{"compound": "Th3O4S2", "space_group": "Pnma", "method": "r²SCAN+rVV10", "net spin moment [Bohr magnetons per atom]": 0.00}
{"compound": "Ti2Ni2GeSi", "space_group": "P21/m", "method": "r2SCAN", "net spin moment [Bohr magnetons per atom]": 0.00}